Compound, Symmetry, System, Theory, Result
tetragonal GeO2, -, defect pair of an As dopant on a Ge site and an Al dopant on a Ge site, DFT-HSE06, μ_spin(q = 0) 0 Bohr magnetons
orthorhombic hafnium zirconium nitride HfZr2N(021) surface, Cmc2_1, "Zr termination above Zr and Zr and, on the other side, Hf termination above Hf and N", DFT-r2SCAN, average surface energy 2.18 J m-2; mean direction-averaged surface stress (tensile positive) 2.2 N/m
monoclinic tin fluoride Sn3F8, P2_1/c, "S dopant on a F site, Wyckoff position 4e at (0.31, 0.04, 0.14)", r²SCAN+rVV10 with HSE06 band edges, FWHM at 300 K of the luminescence from electron capture by a centre of charge 0 0.66 eV
orthorhombic CoSbS, Pbca, N dopant on a S site, r²SCAN with HSE06 band edges, E(0/-) - E_VBM 0.45 eV; E_CBM - E(0/-) 0.54 eV